Calculated properties

crystal & case & functional & remark & result \\
\hline
Ru(0001) with one hcp-bound O atom per four top-layer Ru atoms (2×2 periodicity) & C atom (in C3H9Si; bonded to 3 H and Si; one of 3 alike) of the adsorbed product of the step SiMe3(NMe2) → SiMe3* + NMe2*, surface coverage 0.99 nm⁻² & r2SCAN ΔSCF on r2SCAN+rVV10 geometries & not checked against measurements; the product may have lower forms; the hole is probably overscreened in this small cell & C 1s core-level shift vs. C bound to 3 H and Si in gas-phase DMATMS after adding the work function of the adsorbate-free surface -0.36 eV; final-state contribution to the C 1s core-level shift relative to C bonded to 3 H and Si in gas-phase SiMe3(NMe2) (work function of the adsorbate-free surface added) -1.61 eV \\
bare AlN (10$\bar{1}$0) substrate & C atom (in C3H9Si; bonded to 3 H and Si; one of 2 alike) of the adsorbed product of the step SiMe3(NMe2) → SiMe3* + NMe2*, surface coverage 1.08 nm⁻² & PBEsol ΔSCF on r2SCAN+rVV10 geometries & not checked against measurements; the product may have lower forms & ΔBE(C 1s) vs. C bonded to 3 H and 1 Si in Me3SiNMe2(g) -1.04 eV \\
bare Cu(111) & C atom (bonded to 3 H and N; one of 3 alike) of intact adsorbed NMe3, coverage 1.14 per nm² & r2SCAN ΔSCF on r2SCAN+rVV10 geometries & not checked against measurements & core-level C 1s binding-energy shift (relative to C bonded to 3 H and N in gaseous NMe3, after adding the adsorbate-free surface's work function) -0.72 eV; initial-state part of the C 1s shift (relative to C bonded to 3 H and N in gaseous NMe3, after adding the adsorbate-free surface's work function) 1.56 eV; final-state (screening) part of the C 1s shift (relative to C bonded to 3 H and N in gaseous NMe3, after adding the adsorbate-free surface's work function) -2.28 eV \\
bare (0001) surface of α-Al$_{2}$O$_{3}$ & C atom (bonded to 3 H and C; one of 4 alike) of intact adsorbed Hf(NEtMe)4, surface coverage 0.73 nm⁻² & HSE06 ΔSCF on r2SCAN+rVV10 geometries & not checked against measurements & C 1s core-level shift vs. C bound to 3 H and another C in gas-phase TEMAH -0.52 eV \\
($\bar{1}$11)-oriented monoclinic ZrO$_{2}$ after surface hydroxylation (4.5 × 10¹⁴ OH/cm² in bridging sites) & C atom (in C2F3O2; bonded to 3 F and C) of the adsorbed product of the step OH* + CF3COOH → O2CCF3* + H2O, surface coverage 0.75 nm⁻² & r2SCAN ΔSCF on r2SCAN+rVV10 geometries & not checked against measurements; the product may have lower forms & C 1s BE shift (reference: C attached to C and 3 F in CF$_{3}$COOH vapor) -1.82 eV; initial-state contribution to the C 1s core-level shift relative to C bonded to 3 F and C in gas-phase CF$_{3}$COOH -0.62 eV; C 1s final-state shift vs. C with 3 F and one C as nearest neighbors in CF$_{3}$COOH vapor -1.20 eV \\
low-cristobalite SiO$_{2}$ (101) facet terminated by single silanols at 4.9/nm² & C atom (in C10H24N3W; bonded to 3 H and N; one of 2 alike) of the adsorbed product of the step O-H* + W(NtBu)2(NMe2)2 → O-W(NtBu)2(NMe2)* + HNMe2, surface coverage 0.61 nm⁻² & PBEsol ΔSCF on r2SCAN+rVV10 geometries & not checked against measurements; the product may have lower forms & core-level C 1s binding-energy shift (relative to C bonded to 3 H and N in gaseous W(NtBu)2(NMe2)2) 0.34 eV \\
bare Si(100) slab with p(2×2) dimer buckling & C atom (in C4H10Ga; bonded to 2 H, C and Ga; one of 2 alike) of reacted GaEt3 (split into C4H10Ga (on Si) and C2H5 (on Si)), surface coverage 0.85 nm⁻² & r2SCAN ΔSCF on r2SCAN+rVV10 geometries & not checked against measurements; other products may be lower & core-level C 1s binding-energy shift (relative to C bonded to 2 H, C and Ga in gaseous GaEt3) -0.75 eV; initial-state part of the C 1s shift (relative to C bonded to 2 H, C and Ga in gaseous GaEt3) 0.79 eV; final-state (screening) part of the C 1s shift (relative to C bonded to 2 H, C and Ga in gaseous GaEt3) -1.54 eV \\
hydroxylated monoclinic HfO$_{2}$($\bar{1}$11) surface (2.3 terminal OH/nm², 2.3 bridging OH/nm²) & C atom (bonded to 3 H and C) of intact adsorbed EtOH, surface coverage 0.76 nm⁻² & r2SCAN ΔSCF on r2SCAN+rVV10 geometries & not checked against measurements & core-level C 1s binding-energy shift (relative to C bonded to 3 H and C in gaseous EtOH) -0.37 eV; initial-state part of the C 1s shift (relative to C bonded to 3 H and C in gaseous EtOH) 0.65 eV; final-state (screening) part of the C 1s shift (relative to C bonded to 3 H and C in gaseous EtOH) -1.02 eV \\